Calculated properties

[DD-PBE0 on HSE06 geometries] diamond cubic Si in Fd-3m, Al on Si's site next to interstitial Cr, charge +1, spin 2, about Cs symmetry, nucleus: Si with 4 Si at 2.33 to 2.36 Å, 4.88 Å from the atom with the most spin: N↑ − N↓ in the atom's Voronoi cell = 0.021 electrons